With PBE0-D3(BJ) on r²SCAN+rVV10 geometries, we obtain for the reaction Si-N + NH3 → Si-NH2 + H-N of one molecule with one Si-N bond in Si40O40N18C10H14 model of amorphous SiOCN with 11 at.% hydrogen (minimum over the sampled bonds of this type) (remark: barely checked against measurements; the glass is a bond-switching model; probably about 0.2 eV too low, to judge by coupled cluster on molecules) an ETS (vs. free gas + empty glass) of 0.31 eV.
With r2SCAN meta-GGA, we obtain for Ru interstitial in a-La2Si2O7 (total cell charge -1, mean over cells of the lowest-energy site) (remark: a learned potential made the glass) a q_Bader(Ru) of 0.03 e and a net spin moment of 1 μB.
Calculations on the B step (close-packed, with a triangular microfacet) on the (111) surface of Ir (Fm-3m) (unreconstructed, one layer high, from the vicinal (331) surface with terraces 5.5 Å wide, for the Ir atom with 7 neighbours within 3.25 Å) with DFT (PBEsol) yield a z − z_bulk (z along the outward normal of the vicinal surface) of -0.15 Å, an average bond length change relative to bulk of -2.4 % and an occupied d-band center relative to the Fermi level of -2.92 eV.
With optB88-vdW//r²SCAN+rVV10, we obtain for the reaction [S]* + SiH2(NEt2)2 → NEt2* + [S]SiH2(NEt2) (SiH2(NEt2)2 = bis(diethylamino)silane) at a full inhibitor layer of butanethiol (bound by BuSH → C4H9* + S* + ½ H2; 2.7 per nm²) on clean W(110) (1.48 nm² surface unit cell) (remark: not checked against measurements; from a constrained structure, not a true saddle) a transition-state energy relative to the separated reactants of 1.77 eV and a barrier height measured from the adsorbed state of 2.91 eV.
With rev-vdW-DF2, we obtain for adsorbed CH2 on Si-terminated TaSi2(10-12) (remark: the surface itself rearranges) a d_min(C–Si), adsorbate C to surface Si of 1.91 Å, a d_min(C–Ta), adsorbate C to surface Ta of 2.37 Å, a d_min(H–Ta), adsorbate H to surface Ta of 2.15 Å and a maximum C-H bond length within the adsorbate of 1.14 Å.
Calculations on In_Ba in rhombohedral BaTiO3 (μi = μi(pure element) for every species) with HSE06 hybrid DFT (remark: not checked against measurements) yield a formation energy (EF = Eg/2) of 4.96 eV, a most stable charge state with the Fermi level at midgap of 1 e, an E_f(q = +1, EF = E_VBM) of 2.81 eV, an E_f(q = 0, EF = E_VBM) of 5.59 eV and an E_f(q = -1, EF = E_VBM) of 8.47 eV.
Calculations on the reaction Hf(N(CH3)2)2* + H* → Hf(N(CH3)2)* + HN(CH3)2* on Si-terminated HfSi(210) (axes b < c < a) with harmonic transition-state theory on rev-vdW-DF2 (remark: this method missed its lab check on barriers; no saddle was found on the path) yield a log10(k_rev/s⁻¹) at 300 °C, per site at unit coverages of 8.4.
With r2SCAN meta-GGA, we obtain for a regular O atom near the interface of amorphous HfO2 on amorphous In3GaZn2O8 (1.1 Å into the amorphous HfO2 from interface 1, total charge +1, reaction: O-H → H on another O, sought towards the channel's middle) (remark: one path at one site in one model; an end point may not be fully relaxed; only H's modes are counted; not checked against measurements) a zero-point energy of the transition state minus that of the reactant state, with hydrogen of -0.133 eV, a change in forward barrier height due to zero-point energy, deuterated of -0.094 eV, a zero-point energy correction to the reverse barrier for hydrogen of -0.128 eV, a ZPE correction to the reverse activation energy (D) of -0.091 eV, a change in reaction energy due to zero-point energy, for hydrogen of -0.005 eV and a ZPE correction to ΔE_rxn with D in place of H of -0.003 eV.
With r²SCAN+rVV10, we obtain for the (21-30)-oriented 180° domain wall in CuI with the wurtzite structure (kinked IDB*, kink spacing 2½ cells, migrating by kink motion, -3% biaxial strain perpendicular to the polar axis) (remark: this method missed its lab check) an expansion perpendicular to the domain wall of -14 pm.
Calculations on an extra Zn atom in hydrogenated amorphous silicon carbonitride (SiCN:H) with 21% H (charge 0, mean over cells' lowest sites) with r2SCAN meta-GGA (remark: this method missed its lab check; the glass is a bond-switching model; the guest binds to a flaw of the glass in some cells) yield a distance between Zn and the closest atom of 1.85 Å.
With r2SCAN meta-GGA, we obtain for an O atom (neighbours Ga at 1.83 Å (which has 4 O), Zn at 1.88 Å (4 O), Zn at 1.92 Å (3 O); 2.6 Å from the defect) at interstitial H (charge 0; as H on metal; nearest metals Zn at 1.7 Å, Zn at 1.8 Å, Ga at 3.1 Å, Zn at 3.4 Å and Ga at 3.6 Å) in low-density a-InGaZnO4 (ρ = 5.53 g/cm³) (remark: a learned potential made the glass; the structure isn't a minimum in HSE06; this form is never the stable one in HSE06) a s-orbital spin population in the atom's PAW sphere of 0.003 electrons and a np↑ − np↓ within the atomic PAW sphere of 0.078 electrons.
With r²SCAN-D4//ωB97X-D3(BJ), we obtain for gaseous InMe2(dmp) (name: (3-dimethylaminopropyl)dimethylindium (DADI)) (remark: not checked against measurements; the ion is at best metastable) a VDE of the anion after isomerisation of 1.14 eV.